| Crystal | Case | Method | Remark | Result |
|---|---|---|---|---|
| polar orthorhombic (Pca21) HfO2 with Gd on 6.25% of the cation sites and compensating vacancies on 1.56% of the O sites | film orientation (001), 0% biaxial strain, Hf30Gd2O63 simulation cell, one quasi-random structure | r2SCAN+rVV10 | - | V per cation 33.56 Å^3; ⟨δ_polar⟩ of the anions from fluorite sites 0.274 Å; average in-plane stress (positive = tensile, negative = compressive) 0.0 GPa |
| t-phase (P42/nmc) HfO2 with Ca dopants on 3.12% of cation sites and both compensating (1.56%) and uncompensated (1.56%) vacancies on the O sublattice | zero pressure, one Hf31CaO62 SQS | r2SCAN+rVV10 | the tetragonal cell is distorted, and is tetragonal only on average | V per cation 33.12 Å^3 |
| wurtzite-structure AlN with 8.33% of its cation sites occupied by Lu | (0001) epitaxial film, +3% biaxial strain, alloy modeled by one Al44Lu4N48 SQS, polarization reversal of 48 formula units along the lowest path found without constraints | r2SCAN+rVV10 | - | volume per cation at the transition state 22.52 Å^3; c/a (TS) 1.514; calculated band gap (at the transition state) 3.60 eV |
| wurtzite-structure Al0.75Sc0.25N with 8.33% of its cation sites occupied by La | (0001) epitaxial film, +1% biaxial strain, alloy modeled by one Al32Sc12La4N48 SQS, polarization reversal of 48 formula units along the lowest path found without constraints | r2SCAN+rVV10 | - | volume per cation at the transition state 24.30 Å^3; c/a (TS) 1.527; calculated band gap (at the transition state) 2.68 eV |
| wurtzite-structure GaN with 8.33% of its cation sites occupied by Gd | no applied stress, one quasirandom Ga44Gd4N48 supercell, lowest-energy route found for polarity inversion of 48 f.u., path unconstrained | r2SCAN+rVV10 | 4f levels left out | volume per cation at the transition state 24.24 Å^3; c/a (TS) 1.645; calculated band gap (at the transition state) 2.11 eV |
| polar orthorhombic (Pca2_1) ZrO2, La on 6.25% of cation sites, Ti on 3.12% of cation sites, compensating O vacancies on 1.56% of O sites | σ = 0, Zr29La2TiO63 SQS (one configuration), homogeneous P reversal through P4_2/nmc | r2SCAN+rVV10 | - | volume per cation at the transition state 34.55 Å^3; calculated band gap (at the transition state) 3.56 eV |
| tetragonal (P42/nmc) HfO2 with Y on 6.25% of the cation sites and compensating vacancies on 1.56% of the O sites | clamped to the polar phase's (001) plane at +1% biaxial strain, in its own lowest orientation, one quasi-random Hf30Y2O63 cell | r2SCAN+rVV10 | the tetragonal cell is distorted, and is tetragonal only on average | V per cation 34.21 Å^3; average in-plane stress (positive = tensile, negative = compressive) 1.0 GPa |
| Al0.75Sc0.25N, layered hexagonal, buckling suppressed by constraint, Gd dopant on 12.5% of cation sites | zero pressure, one Al30Sc12Gd6N48 SQS | r2SCAN+rVV10 | - | V per cation 23.23 Å^3; ratio of the c to the a lattice parameter 1.262 |
| cation-codoped polar orthorhombic ZrO2 containing Ca (6.25% of cation sites) and W (6.25% of cation sites) | zero pressure, one Zr28Ca2W2O64 SQS | r2SCAN+rVV10 | - | V per cation 34.00 Å^3; ⟨δ_polar⟩ of the anions from fluorite sites 0.281 Å |
| polar orthorhombic (Pca2_1) HfO2, Al on 6.25% of cation sites, compensating O vacancies on 1.56% of O sites, uncompensated O vacancies on 1.56% of O sites | σ = 0, Hf30Al2O62 SQS (one configuration), homogeneous P reversal through P4_2/nmc | r2SCAN+rVV10 | the tetragonal structure is distorted | volume per cation at the transition state 32.96 Å^3; calculated band gap (at the transition state) 1.51 eV |
| Be and Sn co-doped wurtzite AlN (8.33% and 8.33% of cation sites, respectively) | zero pressure, one Al40Be4Sn4N48 SQS | r2SCAN+rVV10 | - | V per cation 21.02 Å^3; ratio of the c to the a lattice parameter 1.600; average internal parameter u 0.3818 |
| polar orthorhombic (Pca21) ZrO2 with Gd on 6.25% of the cation sites and compensating vacancies on 1.56% of the O sites | Zr30Gd2O63 SQS (one configuration), (111) film strained biaxially by +2%, collective polarization reversal, anions crossing the cation planes, Pbcm-mediated | r2SCAN+rVV10 | 4f levels left out | volume per cation at the transition state 34.66 Å^3; calculated band gap (at the transition state) 3.72 eV |
| Mg and Mo co-doped wurtzite GaN (12.5% and 4.17% of cation sites, respectively) | zero pressure, one Ga40Mg6Mo2N48 SQS | r2SCAN+rVV10 | - | V per cation 23.21 Å^3; ratio of the c to the a lattice parameter 1.615; average internal parameter u 0.3790 |
| rock salt GaN with Sc on 16.7% of the cation sites | stress-free, one quasi-random Ga40Sc8N48 cell | r2SCAN+rVV10 | - | V per cation 19.37 Å^3 |
| rock salt AlN with Mg on 25% of the cation sites and Zr on 25% of the cation sites | stress-free, one quasi-random Al24Mg12Zr12N48 cell | r2SCAN+rVV10 | - | V per cation 19.76 Å^3 |
| magnesium and niobium co-doped zinc blende GaN, 25 at.% Mg and 12.5 at.% Nb on the cation sublattice | zero pressure, one Ga30Mg12Nb6N48 SQS | r2SCAN+rVV10 | - | V per cation 24.11 Å^3 |